DFT results

Mg-V co-doped wurtzite AlN with 4.17% Mg and 2.08% V on the cation sites, stress-free, one quasi-random Al45Mg2VN48 cell, uniform polarization reversal through the layered hexagonal structure | r2SCAN (remark: the same calculation in r2SCAN+rVV10 missed its lab check; real films switch at far lower fields) | intrinsic coercive field from max. dE/dP along the path, forward switching 28.9 MV/cm | backward intrinsic coercive field (maximum-slope estimate from the switching path) 28.8 MV/cm
an adlayer of CN on Si-terminated hexagonal MoSi2(10-11), 1.07 nm² cell | optB88-vdW//rev-vdW-DF2 (remark: not checked against measurements; the surface itself rearranges) | average formation energy ΔE_form per adsorbed species at 0.9 adsorbates/nm², with gaseous CH₄, NH₃ and H₂ as references 1.79 eV | average formation energy ΔE_form per adsorbed species at 3.7 adsorbates/nm², with gaseous CH₄, NH₃ and H₂ as references 2.07 eV | average formation energy ΔE_form per adsorbed species at 5.6 adsorbates/nm², with gaseous CH₄, NH₃ and H₂ as references 2.18 eV | average formation energy ΔE_form per adsorbed species at 7.5 adsorbates/nm², with gaseous CH₄, NH₃ and H₂ as references 2.20 eV | average formation energy ΔE_form per adsorbed species at 8.4 adsorbates/nm², with gaseous CH₄, NH₃ and H₂ as references 2.21 eV
elementary step OBO* + * → BO* + O* on Ir(111) | optB88-vdW//rev-vdW-DF2 (remark: the same calculation in rev-vdW-DF2 missed its lab check) | activation energy from the adsorbed reactant 1.59 eV
amorphous oxide of Ga and Zn in the atomic ratio 1:5, O atom (bonded to 1 Ga and 3 Zn; 2.85 Å from the defect) at interstitial H (charge -1; as a hydroxyl; nearest metals Zn at 2.2 Å, Ga at 2.3 Å, Zn at 2.5 Å, Zn at 2.6 Å and Zn at 2.7 Å) | r2SCAN (remark: not checked against measurements; a learned potential made the glass; metals trap two of the electrons, and in HSE06 such forms are almost never as stable as charge +1; includes a lasting rearrangement of the glass; without the cell's charged background, about 0.2 eV higher per unit of positive charge; with the core hole its sign may differ) | initial-state chemical shift of the O 1s binding energy from its mean in the defect-free film -0.57 eV | initial-state contribution to the O 1s binding energy shift, referenced to the same atom with no defect present -0.36 eV
substitutional Rh on the Ti site in amorphous Ru₅₀Ti₅₀, mean over sites | r2SCAN (remark: not checked against measurements; a learned potential made the glass; only 1 site gave a value) | site-substitution energy against elemental bulk Rh and Ti 0.40 eV
the gas-phase dissociative electron attachment e⁻ + ZrOCl → ZrO + Cl⁻ | r2SCAN-D4//ωB97X-D3(BJ) (remark: not checked against measurements; a ground state's spin is unsure) | thermochemical threshold at 0 K 1.39 eV
gas-phase dissociative electron attachment e⁻ + Ga(OMe)2 → Ga(OMe) + OCH3⁻ | CCSD(T)//ωB97X-D3(BJ) (remark: not checked against measurements) | thermochemical threshold at 0 K 0.01 eV
aqueous half-reaction [MoOF3(H2O)2] + e⁻ ⇌ [MoF3(OH)2(H2O)]⁻ | PBE0-D3(BJ)/SMD//B3LYP-D4 with no outer waters and a literature proton hydration energy (remark: the same calculation in ωB97M-V/SMD missed its lab check; the method's mean absolute error on like measurements is 0.38 V) | E° vs SHE -0.50 V
bare amorphous InGaZnO4, surface Zn atom (bonded to 3 O, and to F of the adsorbate; 1.5 Å below the adsorbate-free surface's top heavy atom) beside intact adsorbed MoF6, coverage 0.86 per nm² | r2SCAN ΔSCF on r2SCAN+rVV10 geometries (remark: its lab check passed, but had no case like this; one small patch, and a learned potential made the glass; partly dissociated, with a bond stretched by over 18%; a bond of the surface opens) | Zn 2p3/2 binding energy shift relative to the substrate peak 0.43 eV | Zn 2p3/2 XPS shift due to initial-state effects, measured from the substrate's own peak 0.04 eV | final-state contribution to the Zn 2p3/2 core-level shift relative to the substrate peak 0.39 eV
amorphous oxide of In and Zn in the atomic ratio 1:3, O atom (neighbours Zn at 1.91 Å (which has 3 O), Zn at 2.00 Å (4 O), Zn at 2.01 Å (4 O), In at 2.14 Å (5 O); 3.08 Å from the defect) at an O vacancy (charge +2; the missing O was bonded to 2 In and 2 Zn; nearest metals In at 2.2 Å, Zn at 2.5 Å, Zn at 2.5 Å, In at 2.7 Å and In at 3.2 Å) | LAK ΔSCF on r2SCAN geometries (remark: not checked against measurements; a learned potential made the glass; without the cell's charged background, about 0.2 eV higher per unit of positive charge) | O 1s binding energy relative to the average for oxygen in the defect-free film 0.50 eV
polar orthorhombic (Pca21) ZrO2 with Al on 6.25% of the cation sites, Gd on 6.25% of the cation sites and compensating vacancies on 3.12% of the O sites, stress-free, one quasi-random Zr28Al2Gd2O62 cell | r2SCAN+rVV10 (remark: a more distorted form of the stress-free polar phase is lower) | effective CN of Al 5.3 | mean interatomic distance from Al to its bonded neighbors 1.918 angstrom | effective CN of Zr 6.4 | mean interatomic distance from Zr to its bonded neighbors 2.133 angstrom | effective CN of Gd 6.2 | mean interatomic distance from Gd to its bonded neighbors 2.283 angstrom
amorphous HfO2 with 6.7 OH per nm², reaction O-H* + HfCl4 → O-HfCl3* + HCl at a full inhibitor layer of bis(dimethylamino)dimethylsilane (bound by SiMe2(NMe2)2 + H* → SiC4H12N* + C2H7N; 1.7 per nm²), 1.19 nm² cell | optB88-vdW//r2SCAN+rVV10 (remark: not checked against measurements; one patch of a glass that a learned potential made; other bonds change too) | reaction energy to the adsorbed products, relative to the separated reactants -2.20 eV | net reaction energy with reactants and products at infinite separation -1.76 eV